First-principles data

| compound | space group | case | theory | remark | result |
|---|---|---|---|---|---|
| amorphous indium gallium zinc oxide with an atomic ratio of In:Ga:Zn = 1:3:6 | - | Ga atom (bonded to 4 O; 3.20 Å from the defect) at interstitial H (charge -1; as a hydroxyl; nearest metals Ga at 2.4 Å, Zn at 2.5 Å, Zn at 2.6 Å, Zn at 2.7 Å and Ga at 2.9 Å) | r²SCAN | not checked against measurements; a learned potential made the glass; metals trap two of the electrons, and in HSE06 such forms are almost never as stable as charge +1; includes a lasting rearrangement of the glass; without the cell's charged background, about 0.2 eV higher per unit of positive charge; with the core hole its sign may differ | initial-state ΔBE(Ga 1s) vs. the Ga mean in the defect-free film 0.11 eV; Ga 1s binding energy shift in the initial-state approximation, relative to the same atom without the defect 0.22 eV |
| gas-phase dissociative electron attachment e⁻ + PhPO3H2 → Ph + PO(OH)2⁻ | - | parent molecule: phenylphosphonic acid | PBE0-D3(BJ)//ωB97X-D3(BJ) | not checked against measurements | 0 K thermochemical threshold energy 2.00 eV |
| NH<sub>2</sub>/NH-terminated β-Si<sub>3</sub>N<sub>4</sub>(0001) (6.0 NH<sub>2</sub> nm⁻², 6.0 NH nm⁻²) | - | band of the antisymmetric N-C stretch of CH3 bonded to N (mixed with the skeletal bend at Hf bonded to five N; rock of CH3 bonded to N; 2 modes per cell) at the reacting site after the step N-H* + Hf(NMe2)4 → N-Hf(NMe2)3* + HNMe2, supercell cross-section 1.5 nm² | GGA-PBEsol | not checked against measurements; the product may have lower forms | IR band intensity per simulation cell (electric field along the surface normal) 13 km/mol |
| gaseous IrF2⁺ | - | cation of: iridium difluoride | ωB97M-V//ωB97X-D3(BJ) | - | spin multiplicity of the ground state 5 |
| gas-phase MoCl<sub>2</sub>(CO)<sub>3</sub> fragmenting into MoCl(CO)<sub>3</sub> and atomic chlorine | - | - | r2SCAN-D4//ωB97X-D3(BJ) | not checked against measurements; a ground state's spin is unsure | bond dissociation energy D_0 3.11 eV |
| low-density amorphous InGaZnO<sub>4</sub> (5.53 g/cm³) | - | Ga atom (bonded to 4 O; 3.89 Å from the defect) at an O vacancy (charge +2; the missing O was bonded to 2 In and 1 Zn; nearest metals In at 2.2 Å, In at 2.4 Å, Zn at 2.6 Å, Zn at 3.7 Å and Zn at 3.7 Å) | LAK on r2SCAN geometries | such values missed their lab check; a learned potential made the glass | C_Q(⁷¹Ga) 26.5 MHz |
| gas-phase dissociative ionization e⁻ + TiCpH2 → TiH2 + Cp⁺ + 2 e⁻ | - | - | r2SCAN-D4//ωB97X-D3(BJ) | not checked against measurements | 0 K thermochemical threshold energy 12.21 eV |
| gas-phase reaction Ge(NMe2)(OiPr)3 → Ge(NMe2)(OiPr)2 + OiPr | - | - | a collision-limit estimate on CCSD(T)//PBE0-D3(BJ) | not checked against measurements | upper bound on log10(k∞/s⁻¹) at 200 °C -23.5; upper bound on log10(k∞/s⁻¹) at 300 °C -15.8; upper bound on log10(k∞/s⁻¹) at 400 °C -10.3 |
| W (110), bare | - | MoCl5 adsorbed on a full inhibitor layer of ethanethiol (bound by EtSH → C2H5S* + ½ H2; 6.1 per nm²), simulation cell cross-section 1.48 nm² | transition-state theory on optB88-vdW//r2SCAN+rVV10 | not checked against measurements; each molecule is taken to wait as the bound ion; the adsorbed precursor is ionized, so this holds only at about one per cell; with estimated vibrations | Arrhenius parameter E<sub>a</sub> of molecular desorption at 400 °C 1.42 eV; log10 k<sub>des</sub> (k<sub>des</sub> in s⁻¹) for desorption of the intact molecule at 250 °C 3.1; log10 k<sub>des</sub> (k<sub>des</sub> in s⁻¹) for desorption of the intact molecule at 400 °C 6.2; log10 k<sub>des</sub> (k<sub>des</sub> in s⁻¹) for desorption of the intact molecule at 550 °C 8.1 |
| Hf5Si3 | P63/mcm | r2SCAN structure | PBEsol + Boltzmann transport with a constant mean free path | the same calculation in r2SCAN missed its lab check; the mean Hall coefficient's sign depends on the scattering that is assumed | ordinary Hall effect (OHE) coefficient in a weak a-axis magnetic field at 295 K (negative for electrons) -1.54 ×10⁻¹⁰ m³/C; normal Hall coefficient at 295 K in a weak magnetic field parallel to c (negative for n-type conduction) -1.03 ×10⁻¹⁰ m³/C; directional mean of the ordinary Hall coefficient for ω<sub>cτ</sub> ≪ 1 at 295 K (R<sub>H</sub> < 0 for electrons) -1.37 ×10⁻¹⁰ m³/C |
| CH<sub>3</sub>C(N)NC(CH<sub>2</sub>)CH<sub>2</sub>O* → CH<sub>3</sub>C(N)NC(CH<sub>2</sub>)CHO* + H* on Cu(111) | - | - | rev-vdW-DF2 | - | TS C···H distance (bond cleavage) 1.56 Å; magnitude of the TS imaginary frequency with the slab atoms held fixed 893 cm-1; q<sub>Bader</sub>(ads) at the TS -1.30 e; ZPVE correction to the forward barrier height -0.21 eV |
| ytterbium-doped tetragonal Hf<sub>0.5</sub>Zr<sub>0.5</sub>O<sub>2</sub> (space group P42/nmc) with Yb on 6.25% of its cation sites and compensating vacancies on 1.56% of its O sites | - | zero stress, one Hf<sub>15</sub>Zr<sub>15</sub>Yb<sub>2</sub>O<sub>63</sub> special quasirandom structure (SQS) | LDA | not checked against measurements | ⟨ε<sub>∞</sub>⟩ 5.34 |
| vacancy of N beside a vacancy of N in free-standing monolayer h-BN | - | - | dielectric-dependent range-separated hybrid r2SCAN | such values missed their lab check | double donor level (+/2+) above E<sub>v</sub> -0.03 eV; (+2/+1) transition level referenced to vacuum -7.87 eV; donor level (0/+) above E<sub>v</sub> 2.00 eV; (+1/0) transition level referenced to vacuum -5.85 eV; acceptor level (-/0) above E<sub>v</sub> 5.66 eV; (0/-1) transition level referenced to vacuum -2.19 eV |
| TaI⁻ + I dissociation channel of electron attachment to an isolated TaI<sub>2</sub> molecule | - | - | CCSD(T)//ωB97X-D3(BJ) | not checked against measurements; includes a large, rough spin-orbit shift; a ground state's spin is unsure | 0 K thermochemical threshold energy 2.10 eV |
| sphalerite-structure AlN:Gd (16.7 at.% of cations) | - | zero stress, one Al<sub>40</sub>Gd<sub>8</sub>N<sub>48</sub> special quasirandom structure (SQS) | LDA | not checked against measurements | total energy relative to the wurtzite structure 70.5 meV per formula unit |
| reaction Ru(PF3)5(g) + 15/2 H2(g) + 5 NH3(g) → Ru(s) + 5/2 N2(g) + 5 PH3(g) + 15 HF(g) | - | - | ωB97M-V with measured sublimation enthalpies | this method missed its lab check | ΔH<sub>r</sub> at 298 K 12.50 eV |
| wurtzite-type Ga<sub>0.75</sub>Sc<sub>0.25</sub>N with gadolinium substituted on 2.08% of the cation sites | - | zero stress, one Ga<sub>35</sub>Sc<sub>12</sub>GdN<sub>48</sub> special quasirandom structure (SQS) | r2SCAN+rVV10 | - | mean Born effective charge of N, ⊥ c -2.79 e; Z*<sub>33</sub>(N), mean, with axis 3 along c -2.93 e |
| surface reaction SiI<sub>2</sub>(ads) → SiI(ads) + I(ads) on C49-TiSi<sub>2</sub>(021) with Si termination (lattice parameters a < c < b) | - | - | harmonic transition-state theory on optB88-vdW//rev-vdW-DF2 | the same calculation in rev-vdW-DF2 missed its lab check on barriers; the saddle has no imaginary mode on a rigid slab | lg(k<sub>rev</sub>/s⁻¹) at 300 °C, site-normalised, unit coverages 5.5; log10 of the reactive sticking probability at 300 °C 0.0 |
| SiI3N(C(CH3)(NCH3))(CH3) adsorbed on Si-terminated MnP-type RhSi(011) (axes b < a < c) | - | - | r2SCAN+rVV10//rev-vdW-DF2 | the same calculation in rev-vdW-DF2 missed its lab check; a lower, chelated state may have been missed | energy of adsorption (negative = exothermic) -1.64 eV; E<sub>form</sub> relative to CH<sub>4</sub>, NH<sub>3</sub>, SiH<sub>4</sub>, HI and H<sub>2</sub> gases 0.70 eV |
| a vacancy of Zr in amorphous Ru50Zr50 | - | mean over sites | RPBE on r2SCAN geometries | not checked against measurements; a learned potential made the glass; only 1 site gave a value; sites were chosen for an easy hop of the host's atom | vacancy formation energy with μ_Zr = E<sub>bulk</sub>(Zr) 2.94 eV |
| reaction NiCp(NO)* → Ni(NO)* + (Cp)* on Ni-terminated δ-Ni2Si(100) (axes b < a < c) | - | - | r2SCAN+rVV10//rev-vdW-DF2 | this method puts whole depositions too far uphill | ΔE of reaction with adsorbates at infinite separation 0.34 eV |
| Ga<sub>2</sub>O<sub>3</sub> in the amorphous phase | - | Ga atom (bonded to 4 O; 3.54 Å from the defect) at interstitial H (charge +1; as a hydroxyl; nearest metals Ga at 2.4 Å, Ga at 2.5 Å, Ga at 3.0 Å, Ga at 3.3 Å and Ga at 3.4 Å) | HSE06 on r2SCAN geometries | such values missed their lab check; a learned potential made the glass | C_Q(⁷¹Ga) -19.2 MHz |
| S-for-Ni substitution at the Σ11 (113)[1-10] symmetric tilt grain boundary in cubic fluorite-type NiSi<sub>2</sub> | - | one segregated atom for every 0.72 nm² of boundary | RPBE | not checked against measurements; the solute relaxes over 1 Å off that site | segregation energy at the most stable site, relative to a substitutional site in bulk NiSi<sub>2</sub> (negative = favorable segregation) -1.71 eV |
| amorphous indium gallium zinc oxide with an atomic ratio of In:Ga:Zn = 1:3:2 | - | Zn atom (bonded to 5 O; to 6 O without the defect; 3.64 Å from the defect) at interstitial H (charge -1; as a hydroxyl; nearest metals Zn at 2.3 Å, Ga at 2.4 Å, Ga at 2.4 Å, In at 2.8 Å and In at 3.2 Å) | r²SCAN | not checked against measurements; a learned potential made the glass; metals trap two of the electrons, and in HSE06 such forms are almost never as stable as charge +1; includes a lasting rearrangement of the glass; without the cell's charged background, about 0.2 eV higher per unit of positive charge; with the core hole its sign may differ | initial-state ΔBE(Zn 1s) vs. the Zn mean in the defect-free film -0.04 eV; Zn 1s binding energy shift in the initial-state approximation, relative to the same atom without the defect 0.42 eV |
| gas-phase dissociative electron attachment e⁻ + GaHMe2 → GaHMe⁻ + CH3 | - | - | ωB97M-V//ωB97X-D3(BJ) | not checked against measurements | 0 K thermochemical threshold energy 2.20 eV |
| hydroxylated m-HfO<sub>2</sub>(-111) slab with 2.3 singly coordinated and 2.3 bridge-bonded OH groups per nm² of surface | - | O atom (in C9H17HfN2O3; bonded to H and O, and to Hf of the surface; donating an H bond to O) of the adsorbed product of the step O-Hf(C5H5)(NMe2)2* + O3 → O-Hf(C5H5)(NMe2)(NMeCH2-OOOH)* (earlier: HfCp(NMe2)3 binds at O-H and loses NMe2 as HNMe2), at a coverage of 0.76/nm² | r2SCAN+rVV10 | the product may have lower forms | length of the O–H bond 1.02 Å; oxygen–oxygen bond length 1.45 Å; interatomic distance of the O-Hf bond (adsorbate to substrate) 2.44 Å; H-bond distance between its own H and the accepting O atom 1.52 Å; height relative to the topmost heavy atom of the surface before adsorption 0.4 Å |
| layered perovskite Sr<sub>2</sub>TiO<sub>4</sub> (Ruddlesden-Popper type) with Sn occupying 1 of the Ti sites in every 4 formula units | - | stress-free P4/m crystal, undistorted RP cell directions, a no longer than b | r2SCAN+rVV10 | this method missed its lab check | soft-mode frequency along the a axis 66 cm-1; frequency of the soft mode polarized along b 66 cm-1; soft-mode frequency (E ∥ c) 216 cm-1; a-axis soft-mode contribution normalized to the a-axis ionic dielectric constant 0.14; soft-mode fraction of the ionic dielectric constant along b 0.14; ratio of the soft-mode dielectric strength to the ionic permittivity along c 0.24 |
| gas-phase dissociation GeF4(NCMe) → GeF3(NCMe) + F | - | NCMe: acetonitrile | B2GP-PLYP-D3(BJ)//ωB97X-D3(BJ) | not checked against measurements | bond dissociation energy D_0 5.27 eV |
| Ta(NH<sub>2</sub>)F<sub>5</sub>* → Ta(NH)F<sub>5</sub>* + H* on the N-terminated ε-TaN(10-11) surface | - | - | harmonic transition-state theory on r2SCAN+rVV10//rev-vdW-DF2 | the same calculation in rev-vdW-DF2 missed its lab check on barriers; a bond is so stretched that an adsorbate may be little more than its pieces; the barrier may be far too high, as the path may not begin at the reactant's lowest pose; further bonds break past the saddle | log10 k<sub>f</sub>(200 °C) in s⁻¹ -3.8; log10 k<sub>f</sub>(300 °C) in s⁻¹ -0.6; log10 k<sub>f</sub>(400 °C) in s⁻¹ 1.6 |
| Ga in place of one Nb atom 4.6 Å below the Nb(110) surface | - | - | RPBE on rescaled rev-vdW-DF2 geometries | the same calculation in rev-vdW-DF2 missed its lab check on pure metals | formation energy of substitutional Ga at the Nb site relative to GaH<sub>3</sub>(g) − 3/2 H<sub>2</sub>(g) and Nb(s) -1.83 eV |
| zincblende gallium arsenide | - | P<sub>i</sub> defect, charge state +1, free-carrier scattering neglected, defect concentration 1 × 10²⁰ cm⁻³ | PBEsol (partly with r2SCAN force constants) + T-matrix and Boltzmann transport | the same calculation in r2SCAN missed its lab check on dopants that give free carriers; the defect's scattering is probably a little low; from a small supercell, whose images affect the defect strongly | mean inverse phonon lifetime at 0.5 THz from defect-induced force-constant changes alone 0.75 ns⁻¹; mean inverse phonon lifetime at 1 THz from defect-induced force-constant changes alone 55 ns⁻¹; mean inverse phonon lifetime at 1.5 THz from defect-induced force-constant changes alone 65 ns⁻¹; mean inverse phonon lifetime at 2 THz from defect-induced force-constant changes alone 77 ns⁻¹; mean inverse phonon lifetime at 3 THz from defect-induced force-constant changes alone 68 ns⁻¹; mean inverse phonon lifetime at 4 THz from defect-induced force-constant changes alone 86 ns⁻¹ |
| reaction Ir(hfac)* → Ir(CF3C(O)CC(CF3)O)* + H* on Ir(211) | - | hfac: hexafluoroacetylacetonate | harmonic transition-state theory on rev-vdW-DF2 | this method missed its lab check on barriers | log10 k<sub>f</sub>(200 °C) in s⁻¹ 7.9; log10 k<sub>f</sub>(300 °C) in s⁻¹ 8.9; log10 k<sub>f</sub>(400 °C) in s⁻¹ 9.6; lg(k<sub>rev</sub>/s⁻¹) at 300 °C, site-normalised, unit coverages 5.5 |